Simulation summary

cubic Sc6Si2C (space group Fm-3m) by GGA-PBEsol => enthalpy of formation -0.58 eV/atom